Calculated properties

formula  symmetry  case  functional  remark  lowest eigenvalue of the saddle-point elastic dipole tensor relative to the orientation-averaged ground state (positive for lattice expansion) [eV]  intermediate principal value of the saddle-point elastic dipole tensor relative to the orientation-averaged ground state (positive = expansive) [eV]  maximum eigenvalue of the elastic dipole difference P_saddle − ⟨P_gs⟩, with ⟨ ⟩ the average over orientations (positive = expansive) [eV]
gallium phosphide (GaP)  -  Pdᵢ diffusion, path: the lowest for long-range travel, charge 0  HSE06  not checked against measurements  0.0  1.7  2.8
magnesium oxide (MgO)  -  Auᵢ diffusion, path: the lowest for long-range travel, charge -1  HSE06  a rival form or path lies close; not checked against measurements  -16.4  5.8  14.6
Ta  Im-3m  He migration by the interstitial mechanism, path: the lowest for long-range travel  PBEsol  this method missed its lab check  -0.2  0.5  1.2
zinc-blende ZnS  -  Clᵢ diffusion, path: the lowest for long-range travel, charge -1  HSE06  not checked against measurements  -10.4  -5.8  9.0